- SnHg₂Cl₆ (C2/c): r2SCAN+rVV10 occupied Cl 3p band center relative to the valence band maximum -2.39 eV
- VBeLa₃S₇ (P6₃): DFT (r2SCAN) occupied S 3p band center relative to the valence band maximum -2.43 eV